| compound | case | functional | remark | Ru 3d5/2 BE shift from the substrate signal [eV] |
|---|---|---|---|---|
| bare (110) face of RuAl | surface Ru atom (bonded to H, 6 Al and 4 Ru, and to C and Zn of the adsorbate; 0.2 Å above the adsorbate-free surface's top heavy atom; one of 2 alike) beside intact adsorbed ZnEt2, coverage 1.00 per nm² | RPBE ΔSCF on r²SCAN+rVV10 geometries | its lab check passed, but had no case like this; at best metastable, as a reacted form is lower | 0.26 |